Calculations on missing O atom near the interface of amorphous SiO2 with amorphous InGaZnO4, atomistic model 2 (5.4 Å into the amorphous SiO2 from interface 1, total charge 0, reaction: Si-Si + H2 → Si-H + H-Si) with r2SCAN+rVV10 (remark: one path at one site in one model; may include a change elsewhere in the stack; not checked against measurements) yield a ΔE‡ (forward) of 2.12 eV, an ETS − EFS of 2.55 eV and a reaction energy of -0.43 eV. With RPBE, we obtain for a regular Si-O bond near the interface of SiO2 on the polar faces of 4H-SiC (0.1 Å into the amorphous SiO2 from interface 1, the Si face, (0001), of 4H-SiC against SiO2, total charge 0, reaction: Si-O + H2O → Si-OH + H-O) (remark: one path at one site in one model; the bonds that change differ from those named; more than one step, with one saddle converged; not checked against measurements) a ΔE‡ (forward) of 4.83 eV and an ETS − EFS of 0.04 eV. With hybrid DFT (HSE06), we obtain for near-interfacial oxygen vacancy in the Si4O5N2/Si(001) system (1.9 Å into the amorphous Si4O5N2 from interface 1, total charge 0, reaction: Si-Si + H2 → Si-H + H-Si) (remark: one path at one site in one model; not checked against measurements) a ΔE‡ (forward) of 1.84 eV, an ETS − EFS of 2.17 eV and a reaction energy of -0.33 eV. Calculations on a regular Si-O bond near the interface of SiO2 on Si0.75Ge0.25(001) strained to Si (0.6 Å into the Si0.75Ge0.25 from interface 1, total charge 0, reaction: Si-O + H2O → Si-OH + H-O) with RPBE (remark: one path at one site in one model; not checked against measurements) yield a ΔE‡ (forward) of 1.54 eV. With RPBE, we obtain for an O vacancy near the interface of monoclinic HfO2(001) on amorphous SiO2 (0.6 Å into the amorphous SiO2 from interface 1, total charge 0, reaction: the O vacancy + H2 → 2 H on its cations) (remark: one path at one site in one model; not checked against measurements) a ΔE‡ (forward) of 0.28 eV, an ETS − EFS of 1.76 eV and a reaction energy of -1.48 eV. With RPBE, we obtain for a regular Al-O bond near the interface of amorphous Al2O3 on β-Ga2O3(-201) (1.7 Å into the amorphous Al2O3 from interface 1, total charge 0, reaction: among the atoms of Al-O + H2, a step that breaks Al-O and forms Al-H) (remark: one path at one site in one model; a more direct path may be much lower; an end point may not be fully relaxed; the path dips below its start; not checked against measurements) a ΔE‡ (forward) of 0.28 eV. With HISS, we obtain for a Si dangling bond (backed by three Si, a model of the Pb1 centre) near the interface of SiO2 on Si(001) (model 2) (1.1 Å into the Si from interface 2, total charge 0, reaction: Si• + H2 → Si-H + H) (remark: one path at one site in one model; the released atom ends up bonded, not free; the same calculation in HSE06 missed its lab check) a ΔE‡ (forward) of 1.21 eV, an ETS − EFS of 0.80 eV and a reaction energy of 0.41 eV. Calculations on ordinary In–O bond in the vicinity of the interface of amorphous Al2O3 on amorphous In3GaZn2O8 (3.3 Å into the amorphous In3GaZn2O8 from interface 2, total charge 0, reaction: In-O + H2O → In-OH + H-O) with hybrid DFT (HSE06) (remark: one path at one site in one model; an end point may not be fully relaxed; not checked against measurements) yield a ΔE‡ (forward) of 0.41 eV, an ETS − EFS of 0.74 eV and a reaction energy of -0.33 eV.